{"formula": "ZrHf₂S₂Se₄", "sg": "Cm", "case": "2D form, 1-layer", "xc": "PBE+D3(BJ)", "remark": "doubtful", "CBM effective mass [m0]": 0.34}
{"formula": "Cd₆S₅Se", "sg": "P1", "xc": "MS2", "CBM effective mass [m0]": 0.14}
{"formula": "CdCl2", "sg": "R-3m", "xc": "GLLB-SC", "CBM effective mass [m0]": 0.43}
{"formula": "Al₆Y₃InSc₂N₁₂", "sg": "P31m", "xc": "SCAN", "CBM effective mass [m0]": 0.29}
{"formula": "ordered Ba₀.₇₅Ca₀.₂₅FCl", "sg": "I4mm", "xc": "GGA-PBE", "CBM effective mass [m0]": 0.63}
{"formula": "Zn₃GaAl₂In₃O₁₂", "sg": "Cm", "xc": "GGA-PBEsol", "CBM effective mass [m0]": 0.23}
{"formula": "GaSe", "sg": "C2/m", "case": "2D form, layer count 2", "xc": "r2SCAN+D3(BJ)", "CBM effective mass [m0]": 0.33}
{"formula": "WSSe", "sg": "R3m", "case": "sheet, 1 layer", "xc": "PBE+D3(BJ)", "remark": "doubtful", "CBM effective mass [m0]": 0.69}